## SnMn4Se2Te3 in #119
MACE-MPA-0 (machine-learned potential) results
remark: without LO-TO splitting
maximum zone-center phonon frequency (no LO-TO splitting): 195 cm⁻¹

## Sc3Ir2Hg3 in #189
HSE06 results
minimum optical phonon frequency ω_min at the Γ point (imaginary modes negative): 55.61 cm⁻¹